Crystal & Functional & Remark & Energy of the substitutional N above the most stable state of N there [eV] & Energy of the interstitial N above the most stable state of N there [eV] \\
\hline
nitrogen diffusing through bulk iridium & r²SCAN+rVV10 & the same calculation in r2SCAN missed its lab check & 0.97 & 0.00 \\